Computed values

Formula & Space group & System & Theory & Remark & Mean Fermi velocity [×10⁵ m/s] \\
\hline
Pt2In3 & P-3m1 & r2SCAN structure & HSE06 & - & 12.3 \\
Mg$_{3}$Co$_{2}$Ga$_{7}$ & C2/c, monoclinic & r2SCAN structure, axes a < c < b & r2SCAN & - & 4.40 \\
B2 ScZn & Pm$\bar{3}$m, cubic & r2SCAN structure & r2SCAN & - & 4.90 \\
YCuPb & P6$_{3}$mc, hexagonal & r2SCAN structure & PBEsol & - & 5.65 \\
Y$_{2}$Al & Pnma, orthorhombic & r2SCAN structure, axes b < a < c & PBEsol & - & 2.58 \\
KB$_{6}$ & Pm$\bar{3}$m, cubic & r2SCAN structure & LAK & - & 7.48 \\
LaPtAl & Pnma, orthorhombic & r2SCAN structure, axes b < a < c & r²SCAN + spin-orbit coupling & - & 3.48 \\
LiBaGe$_{2}$ & Pnma, orthorhombic & r2SCAN structure, axes b < a < c & LAK & - & 6.72 \\
anti-NiAs-type NbN & - & r2SCAN structure & r2SCAN & - & 4.93 \\
ScCo$_{2}$Si$_{2}$ & I4/mmm, tetragonal & r2SCAN structure & r2SCAN & - & 5.05 \\
D024 HfPd$_{3}$ & P6$_{3}$/mmc, hexagonal & r2SCAN structure & HSE06 & - & 7.31 \\
full-Heusler LiPd$_{2}$Ge & - & r2SCAN structure & PBEsol & the lattice has imaginary phonons at 295 K in one or more functionals & 7.76 \\